Compound; Symmetry; Case; Theory; Remark; Result; expt.
lithium beryllium arsenide (LiBeAs); P6_3mc, no. 186; (11-20) slab, film thickness 5.8 Å; HISS; -; valence band maximum below the vacuum level 5.03 eV; -
AlB5N6; P3m1, no. 156; silicon on the boron site (site 3 of 5), x_Si = 5%; LC-ωPBE; doubtful; calculated largest spacing between adjacent energy levels near the Fermi level 6.328 eV; -
Li2H6S3O; Cm; -; HSE06+D3; doubtful: the cell and its end members may not have kept one structure; enthalpy of mixing ΔH_mix from the C2/m end members LiH3O2 and LiH3S2 61.32 meV/atom; -
ZrSiO4; I41/amd; W substituting for Zr, 1 in 8; r²SCAN; doubtful; maximum atom-resolved spin moment 1.201 Bohr magnetons; -
intermetallic Co3CuSn6; P3m1, no. 156; -; MACE-MPA-0 (machine-learned potential); -; "isotropic aggregate V_S 2.151 km s⁻¹; Debye temperature from elastic constants 267.5 K"; -
aluminum boride (AlB2); P6/mmm, no. 191; (10-11) slab, film thickness 10.2 Å; HSE; -; calculated band gap E_g 0.00 eV; -
cubic perovskite KTaO3; -; strontium on the potassium site, x_Sr = 12.5%; GGA-PBEsol; -; "calculated largest spacing between adjacent energy levels near the Fermi level 2.281 eV; calculated HOMO-LUMO energy gap ΔE_HL 0.000 eV"; undoped KTaO3 (Pm-3m): band gap = 3.4 eV
MoPtPdNi; P4mm; -; r2SCAN+rVV10; -; "electronic DOS in a window of about ±0.2 eV centered on the Fermi energy 0.775 states/eV per atom; average band velocity magnitude at E_F 4.354 10⁵ m/s"; -